| formula | case | method | remark | lowest-formation-energy charge state with the Fermi level at the valence band edge of amorphous ZrO2 [e] | stable charge state with the Fermi level at the conduction band minimum of a-ZrO2 [e] |
|---|---|---|---|---|---|
| O-vacancy defect near the interface of an amorphous ZrO2 film on amorphous Al2O3 | 0.6 Å into the amorphous ZrO2 from interface 1 | HISS | one site in one model; shallow levels aren't counted; a lower structure may be missing | 2 | 0.00 |